First-principles data

| Crystal | Symmetry | System | Theory | Remark | Result |
|---|---|---|---|---|---|
| rutile TiO2 | P42/mnm | substitutional iridium on the titanium site (Ir_Ti), μ_tot(q = +1) = 2 μB, μ_tot(q = 0) = 1 μB | DFT (r2SCAN) | depends on the cell's size | ΔQ in the one-dimensional configuration coordinate diagram (+1/0) 1.47 amu^½ Å; maximum ionic displacement between the +1 and 0 charge states 0.07 Å |
| hcp Co | P63/mmc | In migration by the vacancy mechanism, path: the lowest for long-range travel, on Co's site, paired with a vacancy of Co | RPBE | a rival form or path lies close; this method missed its lab check | migration barrier at a hydrostatic volumetric strain of -1.5% 1.140 eV; migration barrier at a hydrostatic volumetric strain of +1.5% 1.062 eV; migration barrier Em (ε_biaxial = -2%, (001) plane) 1.130 eV; migration barrier Em (ε_biaxial = +2%, (001) plane) 1.060 eV; Em under [100] uniaxial stress at -1% strain (most favourable orientation) 1.062 eV; Em under [100] uniaxial stress at +1% strain (most favourable orientation) 1.064 eV |
| anatase TiO2 co-doped with 1 Mg and 1 W on Ti sites per 16 formula units | - | zero-stress geometry, most favorable configuration found, SG Pmm2, directions from the ideal anatase cell, a ≤ b | DFT-PBEsol | the same calculation in r2SCAN+rVV10 missed its lab check | soft TO mode frequency for E ∥ a 118 1/cm; soft phonon frequency for polarization along b 223 1/cm; frequency of the c-polarised soft phonon 309 1/cm; soft-mode fraction of the ionic dielectric constant along a 0.19; soft-mode share of the b-axis lattice permittivity 0.18; c-axis soft-mode contribution normalized to the c-axis ionic dielectric constant 0.13 |
| diffusion of B in the plane of the coincidence interface of Rh(111) with Si-terminated 3C-SiC(111) | - | 4:3 coincidence cell, rotation angle 30°, SiC strained by 0.7% and 0.7% | RPBE | the same calculation in r2SCAN missed its lab check; an idealized interface | Ea along [-101], with any defect formation energy included 1.48 eV; Ea along [1-21], with any defect formation energy included 1.48 eV; change in diffusion activation energy from bulk to boundary (direction of lowest activation energy) -0.56 eV; Qgb − Qv + E_seg (minimum over directions, E_seg < 0 for segregation) -0.85 eV |
| SiO2/4H-SiC (polar faces) | - | added Sb atom (bonded to 3 O at 1.94 to 2.01 Å; 4.8 Å into the amorphous SiO2 from the interface at the Si face (0001) of 4H-SiC) at a Si dangling bond (backed by three O) with Sb in place of the Si (charge 0; 4.8 Å into the amorphous SiO2 from the interface at the Si face (0001) of 4H-SiC) in a stack | PBEsol ΔSCF on HSE06 geometries | atoms' shifts narrowly missed their lab check; one small model of the interface | difference of the Sb 3d binding energy from that of gaseous SbH3 (the solid's counted from the valence band maximum of 4H-SiC, and the gas's from the vacuum level) -6.00 eV |
| a rearranged form of fluorinated hexagonal La2O3(0001), with F, after adsorbing 0.8 HF per nm² | - | 1.20 nm² cell | r2SCAN+rVV10 | a rebuilt layer, which a real surface needn't reach; from a provisional projection | avg. F-La ICOHP (added F bonded to 4 La, ≥1 of them over 0.6 Å above it) -2.20 eV; average ICOBI-derived bond order between added F and its bonded La neighbors (4 in all, at least one more than 0.6 Å above it) 0.24 |
| bare (110) surface of RuO2 | - | ordered monolayer of the carboxylic acid C5H10O2 (R-COOH → RCOO* + H*, R = butyl, H* on a surface anion), 2-molecule cell, 5.1 molecules/nm² | rev-vdW-DF2 | not checked against measurements; r2SCAN+rVV10's magnetism here may be an artefact | work function Φ of the uncoated substrate 5.68 eV |
| amorphous AlF3 | - | ligand transfer F* + AlH(CH3)2 → H* + AlF(CH3)2, which hands H to a top Al atom (originally bonded to 5 F), 1.39 nm² surface cell | RPBE//r2SCAN+rVV10 | not checked against measurements; one site of one small amorphous model | energy of adsorption before the reaction step (negative if bound) -1.03 eV; overall reaction energy, separated reactants to separated products -0.24 eV; reaction energy from the separated reactants to the adsorbed products, before desorption -0.80 eV; desorption energy (E_des) of the gas-phase product 0.57 eV |